Computed values

At the PET-OMat-S (machine-learned potential) level, Au6CuIn2 in P42/mnm shows a bulk modulus of 108 GPa.
According to WC, intermetallic OsGa$_2$(001) surface in Fddd (thickness t = 8.7 Å) (remark: doubtful: it includes the strain energy of another functional's geometry) has a surface energy of 2.00 J/m2.
At the DFT (PBEsol) level, the copper platinum fluoride CuPtF$_6$ in P$\bar{1}$ shows a largest spin moment on one atom of 0.652 μB.
At the vdW-DF2 level, the (11-20) surface of MgPb2SSe2 in P3m1 (10.2 Å film) shows an ionization energy of 4.95 eV.
At the PET-OMat-S (machine-learned potential) level, intermetallic RuNi$_2$Al$_3$(101) surface in P4/mmm (thickness t = 8.4 Å) shows a surface energy of 2.31 J/m2.
According to DFT (PBEsol), AgZnPO$_4$(100) surface in I$\bar{4}$ (thickness t = 10.2 Å) has a calculated smallest direct gap of 2.011 eV.
At the DFT (LDA) level, B-site Ge in LiBC$_4$N$_4$ in P$\bar{4}$3m (1-in-4 replacement) shows a net spin moment of the cell of 0.999 μB and a largest spin moment on one atom of 0.053 μB.
According to MACE-MPA-0 (machine-learned potential), Ga substituting for Co (next to 7 Co, 6 Ge and 1 Ni) in Co5Ni2Ge4 in P3m1 (1 in 15) has a substitution energy of 0.08 eV.
At the GFN1-xTB (tight binding) level, InGa$_2$AlP$_2$As$_2$ in Fmm2 shows a volume of 23.1 Å³/atom.
At the DFT (r2SCAN) level, a nanosheet of In$_3$Ga$_5$Se$_4$S$_4$ in Pm (2-layer slab) shows a hole mass (harmonic mean over directions) of 5.723 m_e.
According to hybrid DFT (HSE06), Ga-site Hg in titanium gallium oxide Ti$_3$Ga$_2$O in P4$_1$32 (1-in-8 replacement) has a substitution energy of 1.26 eV.
According to PET-OMAD-S (machine-learned potential), In$_2$Al$_3$GaAs$_4$Sb$_2$ in P1 has an energy of formation of -0.24 eV/atom.
At the DFT (r2SCAN) level, BaHOBr(010) surface in Pnma (thickness t = 4.3 Å) shows an ionization energy of 6.71 eV.
At the PET-OMat-S (machine-learned potential) level, the strontium cobalt rhodium phosphide SrCo$_4$RhP$_2$ in Immm shows an energy of formation of -0.48 eV/atom.
At the DFT (r2SCAN) level, a (010)-cut slab of titanium gallium germanide Ti$_2$GaGe$_3$ (with a thickness of about 11 Å, orientation given in the ordered crystal's own axes) shows a work function of 4.59 eV.
According to HSE12s, a (0001)-oriented surface of calcium zirconium oxide CaZrO$_3$ in R$\bar{3}$ (thickness t = 10.1 Å) has a calculated smallest direct gap of 4.951 eV.
According to r2SCAN+rVV10, a neutral S self-interstitial in calcium copper sulfide CaCu$_3$S$_3$ in R$\bar{3}$ (supercell size: 28 atoms) has a density of states within about 0.4 eV of the Fermi level of 0.542 states/eV per atom.
At the DFT (r2SCAN) level, Ti3In in P4/mmm shows a density of states within about 0.4 eV of the Fermi level of 1.290 states/eV per atom.
According to DFT (r2SCAN), Sr$_3$Si$_2$As$_4$(001) surface in C2/c (thickness t = 9.3 Å) has a mean distance to the nearest neighbour of 2.591 Å, a distance between the film's outermost nuclei of 6.543 Å and a shortest distance between two atoms of 2.266 Å.
At the PET-OMat-S (machine-learned potential) level, the lithium platinum hydride Li$_2$PtH$_6$ in Fm$\bar{3}$m shows a volume of 8.3 Å³/atom.
At the DFT (r2SCAN) level, Hf$_6$TiMoC$_6$N$_2$ in Imm2 shows a density of states within about 0.4 eV of the Fermi level of 0.287 states/eV per atom and an energy of mixing from Hf3MoC3N and Hf3TiC3N in the Amm2 structure of 1.111 meV/atom.
According to DFT (LDA), a neutral Na-on-Pb antisite defect (site 1 of 2) in potassium sodium lead bromide KNaPb$_2$Br$_6$ in R3 (supercell size: 30 atoms) (remark: doubtful: the moment doesn't fit the electron count, so bands are partly filled on this k-mesh) has a net spin moment of the cell of 0.505 μB and a largest spin moment on one atom of 0.046 μB.
At the vdW-DF level, a neutral Pd vacancy in MgPdCuO4 in Imma (28-atom cell) (remark: doubtful: the moment doesn't fit the electron count, so bands are partly filled on this k-mesh) shows a net spin moment of the cell of 7.464 μB and a largest spin moment on one atom of 0.802 μB.
According to HISS, a (100)-cut slab of intermetallic TiPd$_2$Sn (~8 Å slab cut parallel to {110} of the tetragonal parent structure, with Rh occupying the outermost Pd sites) has a calculated band gap of 0.00 eV.